Calculations on Ga5AlN6 [P3m1] (+0.8% biaxial strain in the (0001) plane) with PET-OMAD-S (machine-learned potential) yield an E_strained − E_unstrained of 1.899 meV/atom and a mean biaxial stress (tension positive) of 3.330 GPa.
With PET-OMAD-S (machine-learned potential), we obtain for Ge3Si [P-3m1] (-0.8% [0001] uniaxial strain) an E_strained − E_unstrained of 0.540 meV/atom and an applied uniaxial stress (σ > 0 for tension) of -1.035 GPa.